{"formula": "PdTeO3", "sg": "P21/m, No. 11", "xc": "rVV10", "atomic volume [A^3/atom]": 15.7}
{"formula": "Sr2CaGa2P4", "sg": "P1, No. 1", "xc": "DFT-HSE06", "calculated Eg [eV]": 1.76}
{"formula": "Zr6N6Te2S", "sg": "P-31m, No. 162", "xc": "mBEEF", "mean density of states in a window of roughly ±0.4 eV centred on EF [states/eV per atom]": 0.043}
{"formula": "La5Si2Sb", "sg": "Fmmm, No. 69", "case": "Sb_Si[0] (site 2 of 2), supercell of 32 atoms", "xc": "r2SCAN+SOC", "remark": "doubtful: the cells may differ in a second way, such as a distortion that only some of them made, so their differences needn't come from the stated change", "mean density of states in a window of roughly ±0.4 eV centred on EF [states/eV per atom]": 1.114}